Compound  Space group  System  Theory  Lattice parameter a [Å]  Lattice parameter c [Å]  Average nearest-neighbor distance at the 14-coordinate dopant site [Å]  Relative change in mean atomic volume [%]
ZrAgCu  P-6m2, No. 187  Nb at the Zr position, substituted fraction x = 1/12  r2SCAN meta-GGA  4.544  2.804  2.916  -0.796